Calculated properties

Fe₂CoPt (I4̄m2), (100) slab, 7.2 Å film by r²SCAN => surface energy 2.25 J/m²
BaAu2Sn (R-3m), (10-10) surface, 8.2 Å film by GGA-PBEsol => density of states within about 0.2 eV of the Fermi level 0.376 states/eV per atom